{"formula": "Rb2CuCl4", "sg": "P21/c", "xc": "r²SCAN+rVV10", "formation energy from the elements [eV per atom]": -1.64}
{"formula": "LaThTe6", "sg": "Amm2", "xc": "vdW-DF3-opt2", "net spin moment [μB/atom]": 0.00}
{"formula": "Tl2HgSe4", "sg": "I-4", "xc": "r²SCAN+rVV10", "formation energy from the elements [eV per atom]": -0.24}
{"formula": "Heusler LiNi2Ge", "sg": "Fm-3m", "xc": "DFT-PBE", "formation energy from the elements [eV per atom]": -0.36}